Calculated properties

At the r²SCAN level, Sc substituting for Hf in Ba2HfZrO6 in P4/mmm (1 in 4) shows a cell parameter a of 4.194 Å, a c-axis lattice parameter of 8.385 Å, an average distance from the impurity site to the 6 nearest atoms of 2.118 Å and a change in average atomic volume of 0.174 %.